amorphous InGaZnO4 of low density (4.75 g/cm³), Zn atom (bonded to 3 O at 1.81 to 2.01 Å), defect-free, quenched sample 8
functional: r2SCAN with semicore states
remark: such values missed their lab check; a learned potential made the glass; the sign means little, as η is near 1
quadrupole coupling C_Q of ⁶⁷Zn: -49.1 MHz